First-principles data

* tetragonal (P42/nmc) Hf0.5Zr0.5O2 with Ca on 6.25% of the cation sites and Ta on 12.5% of the cation sites, stress-free, one quasi-random Hf13Zr13Ta4Ca2O64 cell: r2SCAN (remark: not checked against measurements; the tetragonal cell is distorted, and is tetragonal only on average) mean optical permittivity 4.80
* tetragonal P42/nmc phase of ZrO2 in which cerium replaces 12.5% of the cations and fills consecutive cation planes normal to the polar phase's a axis one at a time, σ = 0, Zr28Ce4O64 supercell: PBEsol (remark: not checked against measurements) mean optical permittivity 5.89
* ZrO2 in the tetragonal P42/nmc phase with 6.25% tin substitution on the cation sublattice, epitaxially strained to the (111) plane of the polar phase at +2% biaxial strain, in its own lowest-energy orientation, single Zr30Sn2O64 SQS: r2SCAN+rVV10 (remark: not checked against measurements; the tetragonal cell is distorted, and is tetragonal only on average) mean optical permittivity 5.00
* Pca2₁ HfO2 with Sc on 12.5% and Mo on 6.25% of the cation sites, zero stress, one Hf26Sc4Mo2O64 special quasirandom structure (SQS): r2SCAN (remark: not checked against measurements) mean optical permittivity 4.92
* La-doped monoclinic Hf0.25Zr0.75O2 (P21/c) with La on 12.5% of cation sites and charge-compensating vacancies on 3.12% of O sites, zero stress, one Zr21Hf7La4O62 special quasirandom structure (SQS): PBEsol (remark: not checked against measurements) mean optical permittivity 5.11
* Pca2₁ HfO2 with Mg on 6.25% and Mo on 6.25% of the cation sites, zero stress, one Hf28Mg2Mo2O64 special quasirandom structure (SQS): HSE06 (remark: not checked against measurements) mean optical permittivity 4.52
* tetragonal (P42/nmc) Hf0.5Zr0.5O2 with Gd on 6.25% of the cation sites, Ge on 3.12% of the cation sites and compensating vacancies on 1.56% of the O sites, stress-free, one quasi-random Zr15Hf14Gd2GeO63 cell: LDA (remark: not checked against measurements) mean optical permittivity 5.31
* monoclinic (P21/c) HfO2 with Al on 6.25% and Gd on 6.25% of cation sites and compensating vacancies on 3.12% of O sites, zero stress, one Hf28Al2Gd2O62 special quasirandom structure (SQS): LDA (remark: not checked against measurements) mean optical permittivity 4.79
* lanthanum and tantalum co-doped tetragonal-phase Hf0.5Zr0.5O2 (P42/nmc), at 6.25% and 6.25% of cation sites, respectively, epitaxially strained to the (001) plane of the polar phase at +2% biaxial strain, in its own lowest-energy orientation, single Hf14Zr14La2Ta2O64 SQS: LDA (remark: not checked against measurements; the tetragonal cell is distorted, and is tetragonal only on average) mean optical permittivity 5.09
* polar orthorhombic (Pca21) Hf0.25Zr0.75O2 with Ca on 6.25% of the cation sites and compensating vacancies on 3.12% of the O sites, zero stress, one Zr23Hf7Ca2O62 special quasirandom structure (SQS): r2SCAN (remark: not checked against measurements) mean optical permittivity 4.81
* polar orthorhombic (Pca21) Hf0.75Zr0.25O2 with Mg on 3.12% of the cation sites and compensating vacancies on 1.56% of the O sites, zero stress, one Hf23Zr8MgO63 special quasirandom structure (SQS): PBEsol (remark: not checked against measurements) mean optical permittivity 5.15
* polar orthorhombic (Pca21) Hf0.5Zr0.5O2 with Mg on 3.12% of the cation sites and Ta on 6.25% of the cation sites, stress-free, one quasi-random Zr15Hf14Ta2MgO64 cell: LDA (remark: not checked against measurements) mean optical permittivity 5.35